Relaxed structures from a DFT study of these cases:
- the reaction CuCl(py)* + H* (on O) → Cu vacancy holding 1 H + CuCl(py)(g) (py = pyridine) at a top Cu atom (originally bonded to 1 O) on bare Cu2O(111)
- the reaction Cu* + HCl(g) + pyridine(g) → Cu vacancy holding 1 H + CuCl(py)(g) (py = pyridine) at a top Cu atom (originally bonded to 1 O) on bare Cu2O(111)
- the vacancy left by removing a top Cu atom (originally bonded to 1 O) and putting 1 H in its place on bare Cu2O(111)
- the etch reaction 1/2 Cu2O(s) + HCl(g) + pyridine(g) → CuCl(py)(g) + 0.5 H2O(g) (py = pyridine) of bulk Cu2O (Pn-3m)
- a top Cu atom (originally bonded to 1 O) carrying 1 Cl and 1 py (the surface has 1 H on its O atoms; py = pyridine) on bare Cu2O(111)

They can include metastable forms and reference structures, such as a clean host or a free molecule. Learned potentials proposed many of the starting structures, and made any amorphous part.

A slab (C5ClCu64H6NO32), relaxed in r2SCAN+rVV10 with the first 48 atoms held:
109
Lattice="11.9648 0 0 -5.9824 10.3618 0 0 0 27.5" pbc="T T F"
O 3.5 1.739 6
O 9.482 1.739 6
O 0.509 6.92 6
O 6.491 6.92 6
Cu -1.04 2.603 6.627
Cu 4.942 2.603 6.627
Cu -4.031 7.784 6.627
Cu 1.951 7.784 6.627
Cu 3.378 0.077 6.687
Cu 9.361 0.077 6.687
Cu 2.124 2.662 6.716
Cu 8.107 2.662 6.716
Cu 0.387 5.258 6.687
Cu 6.369 5.258 6.687
Cu -0.867 7.843 6.716
Cu 5.116 7.843 6.716
O 0.505 3.472 7.111
O 6.487 3.472 7.111
O -2.486 8.653 7.111
O 3.496 8.653 7.111
Cu -2.011 4.684 7.224
Cu 3.971 4.684 7.224
Cu -5.002 9.865 7.224
Cu 0.98 9.865 7.224
O -0.15 0.395 8.472
O 5.833 0.395 8.472
O -3.141 5.576 8.472
O 2.841 5.576 8.472
Cu 0.05 3.676 8.914
Cu 6.032 3.676 8.914
Cu -2.941 8.857 8.914
Cu 3.041 8.857 8.914
Cu 1.334 1.229 9.211
Cu 4.325 1.218 9.158
Cu 7.316 1.229 9.211
Cu 10.307 1.218 9.158
Cu -1.658 6.41 9.211
Cu 1.334 6.399 9.158
Cu 4.325 6.41 9.211
Cu 7.316 6.399 9.158
Cu 2.772 3.872 9.252
Cu 8.754 3.872 9.252
Cu -0.219 9.053 9.252
Cu 5.763 9.053 9.252
O 2.842 2.11 9.836
O 8.824 2.11 9.836
O -0.149 7.291 9.836
O 5.833 7.291 9.836
O -0.224 3.707 10.749
O 5.712 3.882 10.744
O -3.361 9.129 10.726
O 2.973 8.984 10.764
Cu -1.725 9.864 11.234
Cu -0.262 1.853 11.437
Cu 5.804 2.121 11.356
Cu -1.682 4.682 11.36
Cu 1.251 4.663 11.42
Cu 4.192 4.73 11.436
Cu 7.246 4.74 11.387
Cu -3.226 7.399 11.397
Cu 1.449 9.81 11.437
Cu -4.971 10.054 11.388
Cu 2.818 7.254 11.467
Cu 4.499 9.976 11.497
Cu 8.801 1.908 11.644
Cu 5.973 7.444 11.644
Cu -0.116 7.456 11.642
Cu 2.586 1.966 11.654
O 5.848 0.324 11.85
O -3.175 5.625 11.968
O 2.706 5.544 12.11
Cu 11.707 0.395 13.355
Cu 4.818 0.521 13.427
O 8.625 1.92 13.469
O 2.574 2.133 13.487
Cu -0.349 5.714 13.541
O 6.136 7.304 13.459
O -0.137 7.547 13.466
Cu 10.151 2.912 13.624
Cu 0.958 2.999 13.592
Cu 5.948 5.487 13.645
Cu 4.2 2.946 13.677
Cu 7.097 2.898 13.692
Cu 1.545 8.256 13.689
Cu 4.592 8.276 13.711
Cu 8.98 0.15 13.757
Cu 8.73 5.49 13.831
Cu -4.318 8.185 13.984
Cu -1.624 8.474 14.004
O -0.461 3.991 14.113
O 5.657 3.817 14.247
Cu 2.639 0.435 14.252
O 3.066 8.858 14.449
O -3.051 9.113 14.873
O 0.72 0.668 14.962
H 0.525 0.014 15.644
Cu -1.025 5.136 15.938
Cl 8.799 5.327 15.975
N 0.812 5.154 16.443
C 1.531 6.292 16.45
H 0.966 7.216 16.418
H 0.874 3.08 16.461
C 2.86 3.916 16.533
C 1.478 3.981 16.482
C 3.597 5.093 16.525
H 4.68 5.06 16.534
C 2.915 6.302 16.484
H 3.43 7.253 16.454
H 3.345 2.948 16.565

A slab (C5ClCu64H6NO32, net moment 2 μB), relaxed in r2SCAN+rVV10 with the first 48 atoms held:
109
Lattice="11.9648 0 0 -5.9824 10.3618 0 0 0 27.5" pbc="T T F"
O 3.5 1.739 6
O 9.482 1.739 6
O 0.509 6.92 6
O 6.491 6.92 6
Cu -1.04 2.603 6.627
Cu 4.942 2.603 6.627
Cu -4.031 7.784 6.627
Cu 1.951 7.784 6.627
Cu 3.378 0.077 6.687
Cu 9.361 0.077 6.687
Cu 2.124 2.662 6.716
Cu 8.107 2.662 6.716
Cu 0.387 5.258 6.687
Cu 6.369 5.258 6.687
Cu -0.867 7.843 6.716
Cu 5.116 7.843 6.716
O 0.505 3.472 7.111
O 6.487 3.472 7.111
O -2.486 8.653 7.111
O 3.496 8.653 7.111
Cu -2.011 4.684 7.224
Cu 3.971 4.684 7.224
Cu -5.002 9.865 7.224
Cu 0.98 9.865 7.224
O -0.15 0.395 8.472
O 5.833 0.395 8.472
O -3.141 5.576 8.472
O 2.841 5.576 8.472
Cu 0.05 3.676 8.914
Cu 6.032 3.676 8.914
Cu -2.941 8.857 8.914
Cu 3.041 8.857 8.914
Cu 1.334 1.229 9.211
Cu 4.325 1.218 9.158
Cu 7.316 1.229 9.211
Cu 10.307 1.218 9.158
Cu -1.658 6.41 9.211
Cu 1.334 6.399 9.158
Cu 4.325 6.41 9.211
Cu 7.316 6.399 9.158
Cu 2.772 3.872 9.252
Cu 8.754 3.872 9.252
Cu -0.219 9.053 9.252
Cu 5.763 9.053 9.252
O 2.842 2.11 9.836
O 8.824 2.11 9.836
O -0.149 7.291 9.836
O 5.833 7.291 9.836
O -0.222 3.712 10.75
O 5.711 3.88 10.745
O -3.36 9.131 10.728
O 2.97 8.984 10.765
Cu -1.723 9.865 11.234
Cu -0.263 1.857 11.433
Cu 5.803 2.12 11.359
Cu -1.684 4.682 11.361
Cu 1.249 4.676 11.422
Cu 4.191 4.727 11.443
Cu 7.246 4.738 11.387
Cu -3.232 7.399 11.394
Cu 1.444 9.81 11.438
Cu -4.973 10.054 11.386
Cu 2.82 7.254 11.473
Cu 4.496 9.982 11.492
Cu 8.799 1.921 11.645
Cu 5.969 7.434 11.644
Cu -0.109 7.458 11.641
Cu 2.571 1.96 11.651
O 5.845 0.327 11.864
O -3.177 5.626 11.969
O 2.709 5.544 12.121
Cu 11.703 0.402 13.353
Cu 4.795 0.516 13.43
O 8.625 1.936 13.47
O 2.562 2.13 13.487
Cu -0.348 5.723 13.543
O 6.128 7.293 13.461
O -0.135 7.557 13.464
Cu 10.154 2.925 13.623
Cu 0.951 3.009 13.582
Cu 5.933 5.477 13.641
Cu 8.985 0.166 13.75
Cu 4.188 2.945 13.662
Cu 7.091 2.903 13.689
Cu 1.549 8.265 13.687
Cu 4.591 8.279 13.706
Cu 8.752 5.506 13.832
Cu -4.324 8.176 13.979
Cu -1.626 8.473 14.01
O -0.461 4.001 14.126
O 5.643 3.807 14.249
Cu 2.614 0.434 14.257
O 3.07 8.874 14.444
O -3.059 9.111 14.868
O 0.721 0.66 14.965
H -5.456 10.359 15.639
Cu -0.992 5.165 15.948
Cl 8.83 5.349 15.975
N 0.847 5.182 16.438
C 1.57 6.318 16.439
H 1.007 7.243 16.409
H 3.473 7.273 16.428
H 0.904 3.108 16.459
C 2.892 3.938 16.518
C 1.51 4.007 16.475
C 3.633 5.113 16.505
H 4.716 5.077 16.51
C 2.954 6.324 16.465
H 3.375 2.969 16.551

A slab (C5ClCu64H6NO32), relaxed in r2SCAN+rVV10 with the first 48 atoms held:
109
Lattice="11.9648 0 0 -5.9824 10.3618 0 0 0 27.5" pbc="T T F"
O 3.5 1.739 6
O 9.482 1.739 6
O 0.509 6.92 6
O 6.491 6.92 6
Cu -1.04 2.603 6.627
Cu 4.942 2.603 6.627
Cu -4.031 7.784 6.627
Cu 1.951 7.784 6.627
Cu 3.378 0.077 6.687
Cu 9.361 0.077 6.687
Cu 2.124 2.662 6.716
Cu 8.107 2.662 6.716
Cu 0.387 5.258 6.687
Cu 6.369 5.258 6.687
Cu -0.867 7.843 6.716
Cu 5.116 7.843 6.716
O 0.505 3.472 7.111
O 6.487 3.472 7.111
O -2.486 8.653 7.111
O 3.496 8.653 7.111
Cu -2.011 4.684 7.224
Cu 3.971 4.684 7.224
Cu -5.002 9.865 7.224
Cu 0.98 9.865 7.224
O -0.15 0.395 8.472
O 5.833 0.395 8.472
O -3.141 5.576 8.472
O 2.841 5.576 8.472
Cu 0.05 3.676 8.914
Cu 6.032 3.676 8.914
Cu -2.941 8.857 8.914
Cu 3.041 8.857 8.914
Cu 1.334 1.229 9.211
Cu 4.325 1.218 9.158
Cu 7.316 1.229 9.211
Cu 10.307 1.218 9.158
Cu -1.658 6.41 9.211
Cu 1.334 6.399 9.158
Cu 4.325 6.41 9.211
Cu 7.316 6.399 9.158
Cu 2.772 3.872 9.252
Cu 8.754 3.872 9.252
Cu -0.219 9.053 9.252
Cu 5.763 9.053 9.252
O 2.842 2.11 9.836
O 8.824 2.11 9.836
O -0.149 7.291 9.836
O 5.833 7.291 9.836
O 5.713 3.878 10.738
O -3.373 9.099 10.73
O -0.197 3.719 10.757
O 2.956 8.99 10.761
Cu -1.737 9.851 11.221
Cu 5.789 2.116 11.348
Cu -1.653 4.68 11.4
Cu 1.272 4.67 11.442
Cu 4.202 4.739 11.436
Cu 7.253 4.727 11.384
Cu -3.239 7.374 11.423
Cu 1.427 9.816 11.418
Cu -4.987 10.035 11.37
Cu -0.249 1.877 11.451
Cu 2.808 7.261 11.473
Cu 4.477 9.997 11.467
Cu 2.547 1.866 11.64
Cu -0.107 7.411 11.641
Cu 5.931 7.474 11.646
Cu 8.893 2.001 11.651
O 5.833 0.327 11.847
O -3.166 5.596 11.994
O 2.727 5.551 12.13
Cu 11.668 0.389 13.348
Cu 4.834 0.355 13.453
O 2.577 1.908 13.48
O 8.728 2.081 13.474
Cu -0.172 5.628 13.514
O 6.014 7.282 13.464
O -0.102 7.485 13.458
Cu 4.157 2.807 13.616
Cu 7.127 2.965 13.616
Cu 5.82 5.456 13.582
Cu 9.001 0.285 13.723
Cu 0.974 2.804 13.654
Cu -1.657 2.987 13.708
Cu 1.528 8.312 13.677
Cu 4.523 8.339 13.687
Cu 8.509 5.422 13.838
Cu -4.38 8.045 14.017
Cu -1.637 8.333 14.003
O 5.585 3.751 14.114
Cu 2.656 0.222 14.28
O -0.254 3.973 14.332
O 3.024 8.997 14.419
O 0.717 0.52 14.938
O -3.071 8.9 14.923
Cu -1.571 4.869 15.485
H -5.549 10.308 15.659
Cl 8.275 5.213 15.976
H 1.305 4.914 16.244
C 0.973 5.915 16.495
N -0.359 6.1 16.526
H 2.936 6.747 16.668
C 1.873 6.938 16.73
C -0.827 7.324 16.814
H -1.906 7.436 16.822
C 1.384 8.212 17.003
C 0.012 8.403 17.057
H 2.067 9.039 17.148
H -0.419 9.375 17.259

A slab (C5ClCu64H6NO32, net moment 2 μB), relaxed in r2SCAN+rVV10 with the first 48 atoms held:
109
Lattice="11.9648 0 0 -5.9824 10.3618 0 0 0 27.5" pbc="T T F"
O 3.5 1.739 6
O 9.482 1.739 6
O 0.509 6.92 6
O 6.491 6.92 6
Cu -1.04 2.603 6.627
Cu 4.942 2.603 6.627
Cu -4.031 7.784 6.627
Cu 1.951 7.784 6.627
Cu 3.378 0.077 6.687
Cu 9.361 0.077 6.687
Cu 2.124 2.662 6.716
Cu 8.107 2.662 6.716
Cu 0.387 5.258 6.687
Cu 6.369 5.258 6.687
Cu -0.867 7.843 6.716
Cu 5.116 7.843 6.716
O 0.505 3.472 7.111
O 6.487 3.472 7.111
O -2.486 8.653 7.111
O 3.496 8.653 7.111
Cu -2.011 4.684 7.224
Cu 3.971 4.684 7.224
Cu -5.002 9.865 7.224
Cu 0.98 9.865 7.224
O -0.15 0.395 8.472
O 5.833 0.395 8.472
O -3.141 5.576 8.472
O 2.841 5.576 8.472
Cu 0.05 3.676 8.914
Cu 6.032 3.676 8.914
Cu -2.941 8.857 8.914
Cu 3.041 8.857 8.914
Cu 1.334 1.229 9.211
Cu 4.325 1.218 9.158
Cu 7.316 1.229 9.211
Cu 10.307 1.218 9.158
Cu -1.658 6.41 9.211
Cu 1.334 6.399 9.158
Cu 4.325 6.41 9.211
Cu 7.316 6.399 9.158
Cu 2.772 3.872 9.252
Cu 8.754 3.872 9.252
Cu -0.219 9.053 9.252
Cu 5.763 9.053 9.252
O 2.842 2.11 9.836
O 8.824 2.11 9.836
O -0.149 7.291 9.836
O 5.833 7.291 9.836
O 5.714 3.876 10.741
O -3.37 9.092 10.733
O -0.194 3.711 10.758
O 2.958 8.995 10.762
Cu -1.739 9.854 11.221
Cu -0.243 1.864 11.446
Cu 5.794 2.116 11.355
Cu -1.651 4.673 11.398
Cu 1.274 4.668 11.437
Cu 4.203 4.737 11.438
Cu 7.254 4.722 11.392
Cu -3.238 7.363 11.419
Cu 1.428 9.822 11.415
Cu -4.985 10.03 11.365
Cu 2.815 7.262 11.464
Cu 4.484 10.003 11.459
Cu 2.563 1.866 11.64
Cu -0.112 7.416 11.641
Cu 5.934 7.426 11.649
Cu 8.881 2.016 11.652
O 5.828 0.325 11.853
O -3.162 5.589 11.999
O 2.725 5.553 12.128
Cu 11.68 0.378 13.339
Cu 4.823 0.36 13.459
O 2.581 1.904 13.484
O 8.738 2.082 13.477
Cu -0.166 5.641 13.507
O 6.016 7.246 13.469
O -0.101 7.5 13.459
Cu 0.99 2.826 13.641
Cu 7.129 2.95 13.649
Cu 5.821 5.42 13.606
Cu 9.009 0.288 13.733
Cu 4.164 2.79 13.654
Cu -1.654 2.997 13.715
Cu 1.532 8.321 13.675
Cu 4.529 8.311 13.689
Cu 8.521 5.405 13.844
Cu -4.379 8.018 14.01
Cu -1.635 8.344 14.004
O 5.589 3.724 14.17
Cu 2.635 0.216 14.282
O -0.246 3.983 14.324
O 3.037 8.993 14.411
O 0.735 0.488 14.935
O -3.079 8.891 14.914
Cu -1.555 4.883 15.483
H -5.511 10.24 15.635
Cl 8.292 5.226 15.987
H 1.325 4.927 16.225
C 0.995 5.927 16.483
N -0.337 6.111 16.522
H 2.958 6.758 16.646
C 1.896 6.949 16.716
C -0.803 7.335 16.819
H -1.882 7.445 16.836
C 1.409 8.222 16.997
C 0.037 8.412 17.061
H 2.094 9.048 17.139
H -0.392 9.384 17.27

A slab (C5ClCu64H6NO32), relaxed in r2SCAN+rVV10 with the first 48 atoms held:
109
Lattice="11.9648 0 0 -5.9824 10.3618 0 0 0 27.5" pbc="T T F"
O 3.5 1.739 6
O 9.482 1.739 6
O 0.509 6.92 6
O 6.491 6.92 6
Cu -1.04 2.603 6.627
Cu 4.942 2.603 6.627
Cu -4.031 7.784 6.627
Cu 1.951 7.784 6.627
Cu 3.378 0.077 6.687
Cu 9.361 0.077 6.687
Cu 2.124 2.662 6.716
Cu 8.107 2.662 6.716
Cu 0.387 5.258 6.687
Cu 6.369 5.258 6.687
Cu -0.867 7.843 6.716
Cu 5.116 7.843 6.716
O 0.505 3.472 7.111
O 6.487 3.472 7.111
O -2.486 8.653 7.111
O 3.496 8.653 7.111
Cu -2.011 4.684 7.224
Cu 3.971 4.684 7.224
Cu -5.002 9.865 7.224
Cu 0.98 9.865 7.224
O -0.15 0.395 8.472
O 5.833 0.395 8.472
O -3.141 5.576 8.472
O 2.841 5.576 8.472
Cu 0.05 3.676 8.914
Cu 6.032 3.676 8.914
Cu -2.941 8.857 8.914
Cu 3.041 8.857 8.914
Cu 1.334 1.229 9.211
Cu 4.325 1.218 9.158
Cu 7.316 1.229 9.211
Cu 10.307 1.218 9.158
Cu -1.658 6.41 9.211
Cu 1.334 6.399 9.158
Cu 4.325 6.41 9.211
Cu 7.316 6.399 9.158
Cu 2.772 3.872 9.252
Cu 8.754 3.872 9.252
Cu -0.219 9.053 9.252
Cu 5.763 9.053 9.252
O 2.842 2.11 9.836
O 8.824 2.11 9.836
O -0.149 7.291 9.836
O 5.833 7.291 9.836
O 5.71 3.879 10.74
O -3.365 9.124 10.725
O -0.196 3.716 10.757
O 2.945 9.008 10.759
Cu -1.731 9.868 11.225
Cu -0.234 1.866 11.436
Cu 5.783 2.121 11.357
Cu -1.652 4.68 11.393
Cu 1.273 4.666 11.44
Cu 4.19 4.734 11.431
Cu 7.25 4.737 11.381
Cu -3.234 7.396 11.394
Cu 1.42 9.837 11.421
Cu -4.984 10.042 11.371
Cu 2.807 7.277 11.472
Cu 4.474 10.01 11.468
Cu 2.531 1.893 11.645
Cu -0.131 7.435 11.635
Cu 5.95 7.449 11.648
Cu 8.907 2.024 11.655
O 5.826 0.338 11.883
O -3.163 5.623 11.958
O 2.72 5.566 12.116
Cu 11.687 0.388 13.326
O -0.156 7.546 13.443
Cu 4.785 0.382 13.461
O 2.562 1.973 13.488
O 8.753 2.115 13.481
O 6.03 7.295 13.469
Cu 4.16 2.844 13.624
Cu 7.151 2.984 13.633
Cu 5.839 5.47 13.592
Cu 1.497 8.334 13.647
Cu 9.008 0.311 13.707
Cu 1.018 2.945 13.71
Cu -0.328 5.715 13.66
Cu 4.515 8.328 13.666
Cu -1.689 3.089 13.76
Cu 8.647 5.488 13.816
O 5.606 3.765 14.125
Cu -4.397 8.098 14.055
Cu -1.689 8.346 14.062
Cu 2.622 0.29 14.305
O -0.275 4.04 14.316
O 3.009 9.005 14.365
O 0.693 0.56 14.937
O -3.102 8.972 14.976
H -5.555 10.328 15.648
Cu -1.692 6.26 15.82
Cl 8.364 5.291 15.946
H 0.924 5.165 16.166
C 1.06 6.2 16.46
N -0.055 6.956 16.481
H 3.176 6.073 16.712
C 2.307 6.717 16.765
C 0.053 8.255 16.821
H -0.868 8.826 16.813
C 2.418 8.059 17.1
C 1.268 8.836 17.138
H 3.385 8.498 17.308
H 1.307 9.889 17.382

A slab (C5ClCu64H6NO32, net moment 2 μB), relaxed in r2SCAN+rVV10 with the first 48 atoms held:
109
Lattice="11.9648 0 0 -5.9824 10.3618 0 0 0 27.5" pbc="T T F"
O 3.5 1.739 6
O 9.482 1.739 6
O 0.509 6.92 6
O 6.491 6.92 6
Cu -1.04 2.603 6.627
Cu 4.942 2.603 6.627
Cu -4.031 7.784 6.627
Cu 1.951 7.784 6.627
Cu 3.378 0.077 6.687
Cu 9.361 0.077 6.687
Cu 2.124 2.662 6.716
Cu 8.107 2.662 6.716
Cu 0.387 5.258 6.687
Cu 6.369 5.258 6.687
Cu -0.867 7.843 6.716
Cu 5.116 7.843 6.716
O 0.505 3.472 7.111
O 6.487 3.472 7.111
O -2.486 8.653 7.111
O 3.496 8.653 7.111
Cu -2.011 4.684 7.224
Cu 3.971 4.684 7.224
Cu -5.002 9.865 7.224
Cu 0.98 9.865 7.224
O -0.15 0.395 8.472
O 5.833 0.395 8.472
O -3.141 5.576 8.472
O 2.841 5.576 8.472
Cu 0.05 3.676 8.914
Cu 6.032 3.676 8.914
Cu -2.941 8.857 8.914
Cu 3.041 8.857 8.914
Cu 1.334 1.229 9.211
Cu 4.325 1.218 9.158
Cu 7.316 1.229 9.211
Cu 10.307 1.218 9.158
Cu -1.658 6.41 9.211
Cu 1.334 6.399 9.158
Cu 4.325 6.41 9.211
Cu 7.316 6.399 9.158
Cu 2.772 3.872 9.252
Cu 8.754 3.872 9.252
Cu -0.219 9.053 9.252
Cu 5.763 9.053 9.252
O 2.842 2.11 9.836
O 8.824 2.11 9.836
O -0.149 7.291 9.836
O 5.833 7.291 9.836
O 5.712 3.875 10.741
O -3.365 9.121 10.728
O -0.189 3.714 10.759
O 2.95 9.01 10.76
Cu -1.732 9.869 11.225
Cu -0.235 1.865 11.443
Cu 5.795 2.118 11.361
Cu -1.651 4.674 11.388
Cu 1.276 4.669 11.445
Cu 4.197 4.737 11.434
Cu 7.252 4.733 11.382
Cu -3.236 7.39 11.393
Cu 1.426 9.837 11.427
Cu -4.984 10.041 11.367
Cu 2.818 7.278 11.472
Cu 4.482 10.014 11.463
Cu 2.549 1.897 11.646
Cu -0.136 7.427 11.635
Cu 5.941 7.422 11.65
Cu 8.911 2.021 11.656
O 5.828 0.333 11.884
O -3.16 5.617 11.959
O 2.726 5.568 12.119
Cu 11.696 0.381 13.331
O -0.157 7.541 13.444
Cu 4.79 0.371 13.469
O 2.575 1.963 13.49
O 8.777 2.102 13.483
O 6.028 7.263 13.471
Cu 7.171 2.969 13.631
Cu 5.85 5.435 13.595
Cu 1.497 8.33 13.642
Cu 9.02 0.297 13.706
Cu 4.175 2.822 13.651
Cu 1.045 2.96 13.702
Cu -1.653 3.064 13.747
Cu -0.311 5.708 13.657
Cu 4.517 8.301 13.669
Cu 8.643 5.471 13.815
Cu -4.402 8.077 14.042
O 5.626 3.734 14.148
Cu -1.69 8.346 14.056
Cu 2.614 0.279 14.305
O -0.257 4.036 14.32
O 3.013 8.989 14.363
O 0.71 0.534 14.945
O -3.111 8.956 14.966
H -5.513 10.261 15.63
Cu -1.693 6.235 15.817
Cl 8.363 5.269 15.945
H 0.931 5.167 16.177
C 1.057 6.204 16.47
N -0.066 6.95 16.483
H 3.171 6.096 16.736
C 2.296 6.732 16.782
C 0.03 8.25 16.821
H -0.897 8.813 16.809
C 2.394 8.076 17.114
C 1.237 8.843 17.142
H 3.355 8.524 17.328
H 1.266 9.897 17.384

A slab (C5ClCu64H6NO32), relaxed in r2SCAN+rVV10 with the first 48 atoms held:
109
Lattice="11.9648 0 0 -5.9824 10.3618 0 0 0 27.5" pbc="T T F"
O 3.5 1.739 6
O 9.482 1.739 6
O 0.509 6.92 6
O 6.491 6.92 6
Cu -1.04 2.603 6.627
Cu 4.942 2.603 6.627
Cu -4.031 7.784 6.627
Cu 1.951 7.784 6.627
Cu 3.378 0.077 6.687
Cu 9.361 0.077 6.687
Cu 2.124 2.662 6.716
Cu 8.107 2.662 6.716
Cu 0.387 5.258 6.687
Cu 6.369 5.258 6.687
Cu -0.867 7.843 6.716
Cu 5.116 7.843 6.716
O 0.505 3.472 7.111
O 6.487 3.472 7.111
O -2.486 8.653 7.111
O 3.496 8.653 7.111
Cu -2.011 4.684 7.224
Cu 3.971 4.684 7.224
Cu -5.002 9.865 7.224
Cu 0.98 9.865 7.224
O -0.15 0.395 8.472
O 5.833 0.395 8.472
O -3.141 5.576 8.472
O 2.841 5.576 8.472
Cu 0.05 3.676 8.914
Cu 6.032 3.676 8.914
Cu -2.941 8.857 8.914
Cu 3.041 8.857 8.914
Cu 1.334 1.229 9.211
Cu 4.325 1.218 9.158
Cu 7.316 1.229 9.211
Cu 10.307 1.218 9.158
Cu -1.658 6.41 9.211
Cu 1.334 6.399 9.158
Cu 4.325 6.41 9.211
Cu 7.316 6.399 9.158
Cu 2.772 3.872 9.252
Cu 8.754 3.872 9.252
Cu -0.219 9.053 9.252
Cu 5.763 9.053 9.252
O 2.842 2.11 9.836
O 8.824 2.11 9.836
O -0.149 7.291 9.836
O 5.833 7.291 9.836
O -0.225 3.714 10.749
O 5.712 3.882 10.743
O -3.362 9.133 10.725
O 2.971 8.982 10.764
Cu -1.725 9.863 11.233
Cu -0.265 1.862 11.436
Cu 5.803 2.121 11.356
Cu -1.686 4.684 11.363
Cu 1.25 4.667 11.426
Cu 4.194 4.733 11.438
Cu 7.243 4.743 11.386
Cu -3.23 7.403 11.397
Cu 1.446 9.807 11.437
Cu -4.971 10.055 11.39
Cu 2.817 7.251 11.467
Cu 4.494 9.979 11.492
Cu 8.802 1.918 11.645
Cu -0.116 7.449 11.643
Cu 5.97 7.453 11.643
Cu 2.565 1.959 11.65
O 5.849 0.326 11.851
O -3.179 5.629 11.969
O 2.708 5.543 12.116
Cu 11.696 0.401 13.356
Cu 4.812 0.516 13.425
O 8.617 1.934 13.468
O 2.558 2.13 13.483
Cu -0.348 5.712 13.546
O 6.126 7.309 13.459
O -0.136 7.545 13.467
Cu 10.148 2.92 13.622
Cu 0.94 2.99 13.59
Cu 5.93 5.492 13.634
Cu 8.98 0.163 13.742
Cu 4.183 2.947 13.664
Cu 7.084 2.905 13.681
Cu 1.543 8.263 13.686
Cu 4.588 8.292 13.703
Cu 8.738 5.517 13.832
Cu -4.323 8.19 13.975
Cu -1.627 8.466 14.002
O -0.466 3.992 14.128
Cu 2.632 0.432 14.245
O 5.64 3.82 14.232
O 3.063 8.874 14.442
O -3.053 9.113 14.868
O 0.708 0.673 14.962
H 0.505 0.027 15.648
Cu -1.022 5.157 15.95
Cl 8.802 5.34 15.973
N 0.814 5.173 16.445
C 1.536 6.31 16.447
H 0.972 7.235 16.42
H 3.438 7.266 16.437
H 0.872 3.099 16.464
C 2.86 3.93 16.524
C 1.478 3.998 16.482
C 3.6 5.106 16.511
H 4.683 5.071 16.516
C 2.92 6.317 16.471
H 3.343 2.961 16.554

A slab (C5ClCu64H6NO32, net moment 2 μB), relaxed in r2SCAN+rVV10 with the first 48 atoms held:
109
Lattice="11.9648 0 0 -5.9824 10.3618 0 0 0 27.5" pbc="T T F"
O 3.5 1.739 6
O 9.482 1.739 6
O 0.509 6.92 6
O 6.491 6.92 6
Cu -1.04 2.603 6.627
Cu 4.942 2.603 6.627
Cu -4.031 7.784 6.627
Cu 1.951 7.784 6.627
Cu 3.378 0.077 6.687
Cu 9.361 0.077 6.687
Cu 2.124 2.662 6.716
Cu 8.107 2.662 6.716
Cu 0.387 5.258 6.687
Cu 6.369 5.258 6.687
Cu -0.867 7.843 6.716
Cu 5.116 7.843 6.716
O 0.505 3.472 7.111
O 6.487 3.472 7.111
O -2.486 8.653 7.111
O 3.496 8.653 7.111
Cu -2.011 4.684 7.224
Cu 3.971 4.684 7.224
Cu -5.002 9.865 7.224
Cu 0.98 9.865 7.224
O -0.15 0.395 8.472
O 5.833 0.395 8.472
O -3.141 5.576 8.472
O 2.841 5.576 8.472
Cu 0.05 3.676 8.914
Cu 6.032 3.676 8.914
Cu -2.941 8.857 8.914
Cu 3.041 8.857 8.914
Cu 1.334 1.229 9.211
Cu 4.325 1.218 9.158
Cu 7.316 1.229 9.211
Cu 10.307 1.218 9.158
Cu -1.658 6.41 9.211
Cu 1.334 6.399 9.158
Cu 4.325 6.41 9.211
Cu 7.316 6.399 9.158
Cu 2.772 3.872 9.252
Cu 8.754 3.872 9.252
Cu -0.219 9.053 9.252
Cu 5.763 9.053 9.252
O 2.842 2.11 9.836
O 8.824 2.11 9.836
O -0.149 7.291 9.836
O 5.833 7.291 9.836
O -0.222 3.713 10.749
O 5.71 3.88 10.745
O -3.36 9.132 10.728
O 2.969 8.984 10.765
Cu -1.724 9.866 11.234
Cu -0.263 1.858 11.433
Cu 5.803 2.12 11.359
Cu -1.684 4.683 11.361
Cu 1.248 4.676 11.423
Cu 4.191 4.727 11.443
Cu 7.245 4.738 11.386
Cu -3.233 7.399 11.393
Cu 1.443 9.81 11.438
Cu -4.974 10.053 11.386
Cu 2.819 7.253 11.472
Cu 4.496 9.981 11.492
Cu 8.8 1.92 11.645
Cu 5.969 7.436 11.644
Cu -0.108 7.456 11.641
Cu 2.567 1.958 11.651
O 5.844 0.327 11.864
O -3.178 5.627 11.969
O 2.708 5.544 12.121
Cu 11.701 0.403 13.353
Cu 4.797 0.513 13.432
O 8.626 1.936 13.469
O 2.562 2.128 13.487
Cu -0.347 5.72 13.544
O 6.127 7.293 13.461
O -0.135 7.555 13.465
Cu 10.156 2.922 13.623
Cu 0.951 3.007 13.582
Cu 5.932 5.477 13.639
Cu 8.986 0.165 13.749
Cu 4.187 2.943 13.661
Cu 7.091 2.903 13.687
Cu 1.548 8.265 13.688
Cu 4.591 8.281 13.705
Cu 8.753 5.509 13.831
Cu -4.323 8.174 13.979
Cu -1.625 8.47 14.011
O -0.461 3.999 14.128
O 5.643 3.807 14.245
Cu 2.615 0.432 14.257
O 3.07 8.874 14.445
O -3.058 9.109 14.869
O 0.722 0.657 14.965
H -5.454 10.355 15.638
Cu -0.997 5.163 15.949
Cl 8.825 5.348 15.973
N 0.84 5.18 16.44
C 1.564 6.315 16.441
H 1.002 7.241 16.41
H 3.468 7.269 16.432
H 0.895 3.106 16.46
C 2.884 3.934 16.52
C 1.502 4.004 16.477
C 3.626 5.109 16.508
H 4.709 5.071 16.514
C 2.949 6.32 16.467
H 3.366 2.964 16.553
